Calculated properties

## clean rutile TiO2(110) surface, recoil ejection of O from the surface, O knocked outward at 0° to the surface normal, starting 1.11 Å below the highest atom, 3 O-Ti bonds to the substrate, 1.15 nm² supercell at 0 K
DFT (r2SCAN) results
remark: not checked against measurements
neutral O removal energy at frozen geometry: 8.98 eV

## bixbyite In2O3(111) fluorinated with 3.4 bridging F per nm², recoil ejection of F from the surface, F knocked outward at 0° to the surface normal, starting 0.32 Å below the highest atom, 3 F-In bonds to the substrate, 1.78 nm² supercell at 0 K
DFT (r2SCAN) results
remark: not checked against measurements
neutral F removal energy at frozen geometry: 5.76 eV

## TiN(100) after 5.6 per nm² N-to-3 F replacements on the bare surface, recoil ejection of F from the surface, F knocked outward at 0° to the surface normal, starting 2.81 Å below the highest atom, 3 F-Ti bonds to the substrate, 0.71 nm² supercell at 0 K
PBEsol on r2SCAN geometries results
remark: not checked against measurements
neutral F removal energy at frozen geometry: 6.76 eV

## p(2×2)-reconstructed Ge(100) slab (initially adsorbate-free, tilted dimers) with O added at a surface density of 1.6 nm⁻², recoil ejection of O from the surface, O knocked outward at 0° to the surface normal, starting 0.10 Å below the highest atom, 2 O-Ge bonds to the substrate, 1.28 nm² supercell at 0 K
HSE06 on r2SCAN geometries results
remark: the same calculation in r2SCAN missed its lab check on differences between elements' cohesive energies
neutral O removal energy at frozen geometry: 5.95 eV

## F/Al(100) at a coverage of 3.1 atoms/nm², recoil ejection of AlF from the surface, AlF recoiling as a unit along the outward normal, bound to the surface by 3 Al–F bonds, its Al initially 1.62 Å below the uppermost atom, 1.27 nm² supercell at 0 K
PBEsol on r2SCAN geometries results
remark: the same calculation in r2SCAN missed its lab check on differences between elements' cohesive energies
rigid separation energy of neutral AlF from the surface (no atoms relaxed): 5.52 eV

## initially bare W(110), then modified (added H: 21.2 per nm²), recoil ejection of W from the surface, kick along the outward normal to the W atom, which has 10 W-W and 4 W-H bonds to the surface and lies 1.21 Å below the highest atom, 0.85 nm² cell at 0 K
DFT (r2SCAN) results
remark: this method missed its lab check on differences between elements' cohesive energies; the free atom's calculated spin isn't the real one's
neutral W removal energy at frozen geometry: 11.85 eV

## Cl/Cu(111) at a coverage of 9.1 atoms/nm², recoil ejection of Cu from the surface, outward normal recoil of Cu (9 Cu-Cu, 3 Cu-Cl surface bonds, depth 1.60 Å below the top atom), cell area 0.66 nm², 0 K
r2SCAN+rVV10 on r2SCAN geometries results
remark: the same calculation in r2SCAN missed its lab check on differences between elements' cohesive energies
neutral Cu removal energy at frozen geometry: 4.88 eV

## surface-fluorinated monoclinic HfO2(-111) (F areal density 18.3 nm⁻²), recoil ejection of HfF from the surface, collective outward-normal kick to HfF, 3 Hf-O and 4 Hf-F surface bonds, Hf 1.78 Å below the highest atom, 1.31 nm² cell, 0 K
r2SCAN+rVV10 on r2SCAN geometries results
remark: not checked against measurements
rigid separation energy of neutral HfF from the surface (no atoms relaxed): 20.67 eV

## rearranged form of amorphous Al2O3 with F, then modified (O replaced by 2 F: 5.4 per nm²), recoil ejection of AlF from the surface, kick along the outward normal to the group AlF as a whole with ligands that it shared with its neighbours, which has 1 Al-O, 3 Al-F and 1 F-Al bonds to the surface and whose Al lies 2.14 Å below the highest atom, 1.11 nm² cell at 0 K
DFT (r2SCAN) results
remark: not checked against measurements; a learned potential made the glass
rigid separation energy of neutral AlF from the surface (no atoms relaxed): 13.80 eV

## (101) face of α-cristobalite SiO2 carrying 4.9 F per nm² and then 1.2 added HF per nm², recoil ejection of H2O from the surface, 1.63 nm² cell at 0 K, H2O (no covalent bonds to the surface, O 0.46 Å under the highest atom) kicked as a whole along the outward normal
r2SCAN+rVV10 on r2SCAN geometries results
remark: not checked against measurements
rigid separation energy of neutral H2O from the surface (no atoms relaxed): 0.36 eV

## β-Ga2O3(010) (clean, reconstructed surface), recoil ejection of O from the surface, PKA: outermost O, 2 O-Ga bonds to the surface, polar angle 25° from the outward normal, random unblocked azimuth, 1.37 nm² cell, 0 K
DFT (r2SCAN) results
remark: not checked against measurements
neutral O removal energy at frozen geometry: 6.33 eV

## pristine (100)-oriented Si0.5Ge0.5 surface with p(2×2)-ordered asymmetric dimers, recoil ejection of Si from the surface, outward normal recoil of Si (2 Si-Si, 1 Si-Ge surface bonds, depth 0.94 Å below the top atom), cell area 1.22 nm², 0 K
HSE06 on r2SCAN geometries results
remark: not checked against measurements
neutral Si removal energy at frozen geometry: 6.32 eV